First-principles data

rVV10 gives rock-salt AlAs (remark: doubtful: it includes the strain energy of another functional's geometry) a ΔEf of -0.14 eV/atom. When AlAs (F-43m) is measured, the formation enthalpy is -27.8 kcal/mol (298 K).